DFT (LDA) gives Sc3AlInN5 (space group Cm) (remark: doubtful: it includes the strain energy of another functional's geometry) an excess enthalpy over a mechanical mixture of C2/m Sc$_3$In$_2$N$_5$ and C2/m Sc$_3$Al$_2$N$_5$ of 26.09 meV per atom.